DFT results

DFT (PBEsol) gives ScTiGeN [P-3m1] a formation energy from the elements of -1.4 eV per atom.
DFT (PBEsol) predicts that BaZn2Bi2 [I4/mmm] (+1.5% uniaxial strain along [110], other dimensions held) (remark: doubtful) has a strain energy per atom of 0.982 meV/atom.